Simulation summary

[transition-state theory on optB88-vdW//r²SCAN+rVV10 (no better than guessing on published processes)] Si(100)-(2×1):Cl with one Cl per dimer atom versus amorphous SiO2 with 4.1 OH nm⁻², initial uptake of (tert-butyl)phosphine with no inhibitor, precursor at 10 Pa (remark: r2SCAN+rVV10 missed its lab check on sticking probabilities; first steps on ideal surfaces, not a film's selectivity; one patch of a glass that a learned potential made; the slab has a lower form; this approach missed its lab check on selectivity; uptake on Cl-terminated Si is rough; uptake on SiO2 may be too low): log10 of the uptake rate on Cl-terminated Si over that on SiO2 (600 °C) = 5.5